First-principles data

When NiCu (C2/m) is calculated with DFT-PBE, the volume is 11.4 Å3/atom.
When a sheet of PbF4 (I4/mmm) (2 layers) is calculated with PBE+D3(BJ) (remark: doubtful), the hole effective mass (harmonic mean over directions) is 5.709 m₀.
When a Nb(Hf) center (next to 4 Se and 2 Te) in Hf2TeSe3 (P-3m1) (Nb doping level: 8.33%) is calculated with PBE+D3(BJ) (remark: doubtful), the DOS within ~0.4 eV of EF is 0.251 states/eV per atom.
When a sheet of HfSnS2Se2 (P2/m) (2 layers) is calculated with PET-OMAD-S+D3(BJ) (machine-learned potential), the energy of cleavage is 0.60 J/m².
When a two-dimensional crystal of Bi2Sb2SeTe5 is calculated with DFT-PBE (remark: doubtful), the ionization potential is 5.16 eV.
When WMoGeSi3 (P4mm) is calculated with PW91, the DOS within ~0.2 eV of EF is 0.121 states/eV per atom.
When Li2In5Ag (I4/mmm) is calculated with DFT (r2SCAN), the DOS within ~0.4 eV of EF is 0.329 states/eV per atom and the ΔE_mix vs. Pm-3m LiAg3 and Pm-3m LiIn3 is -1.279 meV atom⁻¹.
We ran PET-OMAD-S (machine-learned potential) on CuZnSe2 (R3m) and found that its polycrystalline shear modulus in the Voigt-Reuss-Hill approximation is 15.94 GPa, its E_VRH is 44.37 GPa, its C11 is 94.04 GPa, its C12 is 57.26 GPa, its C13 is 53.55 GPa and its C33 is 100.8 GPa.
We ran DFT (LDA) on Sn3SSe5 (Cm) (remark: doubtful: it includes the strain energy of another functional's geometry) and found that its E_f is -0.34 eV per atom.
We ran MACE-MPA-0 (machine-learned potential) on the (10-10) surface of Hf2ZrC3 (P-3m1) (11.3 Å film) and found that its surface formation energy is 3.60 J/m².
We ran DFT (r2SCAN) on an O(i)^× center in Mo2S3Te (P3m1) (24-atom cell, μi = μi(pure element)) (remark: doubtful: it includes the strain energy of another functional's geometry) and found that its E_form is 1.18 eV.
When Zn2SSe(11-20) surface (R3m) (thickness t = 7.9 Å) is calculated with DFT-PBE, the electron affinity χ is 3.79 eV.